First-principles data

| Crystal | System | Theory | Remark | Shift in adsorption energy vs. the clean surface (positive if weaker) [eV] |
|---|---|---|---|---|
| CH2CH2I on Mo(110) with 2.7 preadsorbed CH2CHCH2 per nm² | surface cell area 1.12 nm² | r²SCAN+rVV10//rev-vdW-DF2 | the same calculation in rev-vdW-DF2 missed its lab check on clean surfaces; an adsorbed state may be short-lived | 0.05 |